We ran DFT-r2SCAN on BaAg₂SiF₈ [P2/m] and found that its electrons per atom (filled shells, F 2p) is 5.7 and its band centre from the valence band top (filled shells, F 2p) is -4.25 eV. When KRaGdWO₆ [F4̄3m] is calculated with DFT-r2SCAN, the magnetisation is 0.54 T. When Sc12Cu6Ga [Im-3] is calculated with DFT-r2SCAN, the absorption of a small sphere in water (400 to 700 nm) is 24 μm²/μm³ and the absorption of a small sphere in water (700 to 1350 nm) is 4.9 μm²/μm³. We ran DFT-r2SCAN on Pt₅B₂ [C2/c] and found that its plasma frequency is 5.03 eV, its rms Fermi velocity is 5.92 ×10⁵ m/s, its resistivity times mean free path is 12.1 ×10⁻¹⁶ Ω m², its lowest plasma frequency is 4.64 eV, its highest plasma frequency is 5.39 eV and its resistivity times mean free path along best axis is 10.7 ×10⁻¹⁶ Ω m². When AgCuGa2Te2Se2 [C2] is calculated with DFT-HSE06, the computed least direct gap is 1.19 eV, the computed band gap with spin-orbit coupling is 1.03 eV and the computed least direct gap with spin-orbit coupling is 1.03 eV. When Ba₂SrWN₄ [Pmn2₁] is calculated with r²SCAN shifted to the HSE06 gap, the refractive index at 589 nm (along a) is 2.39, the refractive index at 589 nm (along b) is 2.40 and the refractive index at 589 nm (along c) is 2.36. We ran r²SCAN+rVV10 shifted to the HSE06 gap on C8H16Ba2O14 [P-1] and found that its onset of direct absorption at 1 per μm is 6.76 eV, its computed onset above band gap is 0.43 eV, its onset of direct absorption at 10 per μm is 7.18 eV, its direct absorption at 589 nm is 0.00 per μm and its efficiency of an ideal solar cell 0.5 μm thick by direct absorption is 0.0 %. We ran DFT-r2SCAN on ScMg₃Ag₂ [Pmc2₁] and found that its reflectance (450 nm) is 65 %, its reflectance (550 nm) is 66 %, its reflectance (633 nm) is 69 % and its reflectance (650 nm) is 70 %.